Simulation summary

trigonal Pt2VS6 (P-3m1), external pressure of 2 GPa / rev-vdW-DF2+SOC / net moment: 0.13 μB per atom
Mg3HfTi2Cu6 (Cmmm) / HSE06 / net moment: 0.18 μB per atom
triclinic MnMg2TeO6 (P1), ferromagnetic alignment / PBEsol / net moment: 0.50 μB per atom
monoclinic NiK4O4 (C2/m), at the lattice parameters of Rb4NiO4 / r²SCAN / net moment: 0.22 μB per atom